{"compound": "CH3C(CH2)NC(CH2)N on the Ni/Si-terminated (111) surface of NiSi", "method": "RPBE//rev-vdW-DF2", "remark": "the same calculation in rev-vdW-DF2 missed its lab check", "E_form (ref. CH4(g), NH3(g), H2(g)) [eV]": 6.88}
{"compound": "a Si vacancy near the interface of SiO2 on 4H-SiC(11-20)", "system": "5.3 Å into the 4H-SiC from interface 2, at a site bonded to 4 C, Fermi level at the VBM of 4H-SiC, against Si", "method": "HSE", "remark": "one site in one model; the defect moves or rebonds away from this site; not checked against measurements", "formation energy of the defect with charge q = +2 [eV]": 4.14, "formation energy of the defect with charge q = +1 [eV]": 5.40, "formation energy of the defect with charge q = 0 [eV]": 7.33}
{"compound": "O at an interstitial site in amorphous In-Ga oxide (In:Ga = 2:1 at. ratio)", "system": "at a site where it rests at charge 0 as a peroxide ion, with O bonded to Ga at 2.02 Å, Ga at 2.02 Å, In at 2.30 Å, and O bonded to In at 2.20 Å, In at 2.21 Å, Fermi level at the conduction band minimum, against ½O2", "method": "HSE", "remark": "a learned potential made the glass; not checked against measurements, and a related check on crystals missed; one site in one model", "formation energy at charge 0 [eV]": 0.92, "formation energy at charge -2 [eV]": -0.53}
{"compound": "self-adatom on the (111) surface of face-centered cubic copper", "system": "in a larger supercell of 150 lattice sites, no surface reconstruction", "method": "GGA-PBEsol", "remark": "not checked against measurements", "E_form vs. bulk [eV]": 0.95}
{"compound": "holes self-trapped as a peroxide in the +2 charge state in amorphous indium zinc oxide (In:Zn atomic ratio 2:1)", "system": "on atoms within a few Å of an O site at the top of the valence band, originally bonded to Zn at 1.90 Å, Zn at 1.91 Å, Zn at 1.98 Å, Zn at 2.11 Å, Fermi level at the conduction band minimum, against the perfect film", "method": "HSE", "remark": "a learned potential made the glass; not checked against measurements, and a related check on crystals missed; one site in one model", "formation energy at charge +2 [eV]": 2.54}
{"compound": "CH3NH adsorbed on the Al-terminated (110) surface of γ-TiAl", "method": "RPBE//rev-vdW-DF2", "remark": "the same calculation in rev-vdW-DF2 missed its lab check", "E_form (ref. CH4(g), NH3(g), H2(g)) [eV]": 0.62}
{"compound": "surface-bound SiFI2 on PtSi (011) in the b < a < c axis setting, Si-terminated", "method": "RPBE//rev-vdW-DF2", "remark": "the same calculation in rev-vdW-DF2 missed its lab check", "E_form using HF, SiH4, HI and H2 gases as references [eV]": -2.85}
{"compound": "SiHCl2 adsorbed on Co/Si-terminated CoSi(100)", "method": "rev-vdW-DF2", "remark": "this method missed its lab check", "E_form (ref. HCl(g), SiH4(g), H2(g)) [eV]": -3.11}
{"compound": "interstitial fluorine in amorphous indium gallium zinc oxide (In:Ga:Zn = 1:2:1)", "system": "mean over sites, Fermi level at the conduction band minimum, against ½F2", "method": "r²SCAN", "remark": "a learned potential made the glass; not checked against measurements", "formation energy at charge -1 [eV]": -3.24}
{"compound": "interstitial F in amorphous InGaZnO4 (cooled at 3 K/ps)", "system": "at a site where it rests at charge -1 as a fluoride ion, with F bonded to Zn at 2.09 Å, Ga at 2.13 Å, In at 2.32 Å, Fermi level at the conduction band minimum, against ½F2", "method": "HSE06 (relaxed in HSE06)", "remark": "a learned potential made the glass; not checked against measurements; one site in one model", "formation energy at charge -1 [eV]": -3.00}
{"compound": "substitutional F at the O site in a-InGaZnO with In:Ga:Zn = 2:2:1", "system": "O site, pre-defect bonds to In of 2.05/2.07/2.14 Å, EF = EC, vs. ½F2 and ½O2", "method": "HSE06 (relaxed in HSE06)", "remark": "a learned potential made the glass; not checked against measurements; one site in one model; includes a lasting rearrangement of the glass", "formation energy at charge -1 [eV]": 0.63}
{"compound": "iPr-amd adsorbed on Co(0001)", "system": "iPr-amd: N,N'-diisopropylacetamidinate", "method": "r²SCAN+rVV10//rev-vdW-DF2", "remark": "the same calculation in rev-vdW-DF2 missed its lab check", "E_form (ref. CH4(g), NH3(g), H2(g)) [eV]": 6.00}
{"compound": "substitutional F at the O site in a-InGaZnO with In:Ga:Zn = 2:1:2", "system": "O site with bond lengths of 1.93, 1.93 Å (O–Zn) and 2.16, 2.22 Å (O–In) before defect formation, εF at the CBM, μ = ½E(F2) and ½E(O2)", "method": "HISS", "remark": "a learned potential made the glass; not checked against measurements; one site in one model; includes a lasting rearrangement of the glass", "formation energy at charge -1 [eV]": 1.07}
{"compound": "interstitial H near the interface of Si3N4 on the polar faces of Al0.25Ga0.75N", "system": "3.6 Å into the Al0.25Ga0.75N from interface 1, the metal face, (0001), of Al0.25Ga0.75N against Si3N4, bonded to 1 N at charge +1, bonded to 1 Al + 2 Ga at charge -1, Fermi level at the VBM of Al0.25Ga0.75N, against H2 molecules", "method": "HISS", "remark": "one site in one model; its depth differs with its charge; not checked against measurements", "formation energy of the defect with charge q = -1 [eV]": 5.49}
{"compound": "Al[N(CH3)2]3I adsorbate on the Al-terminated Al3Ta(110) slab", "method": "rev-vdW-DF2", "remark": "this method missed its lab check", "ΔE_form, energy zero set by solid Al and CH4, NH3, HI and H2 gases [eV]": 0.83}
{"compound": "cyclo[C(CH2CH3)CH2CH2CHCH] adsorbed on Ir(211)", "method": "optB88-vdW//rev-vdW-DF2", "remark": "the same calculation in rev-vdW-DF2 missed its lab check", "E_f (vs. CH4(g), H2(g)) [eV]": 3.67}